Crystal & Symmetry & Case & Method & Remark & Surface energy [J/m2] \\
\hline
beryllium platinum selenide Be$_{15}$PtSe$_{16}$ & C2/m, no. 12 & (201) face & r²SCAN & perhaps lowered by a distortion & 0.10 \\
TiTaFeCoAs2 & Pmm2 & (021) surface, no spin & r²SCAN & may be polar & 2.35 \\